Calculations on K2NiF4-type Ba2SnO4 with perturbation theory (r2SCAN) yield an ε_inf specified in the AMSET settings of 4.0.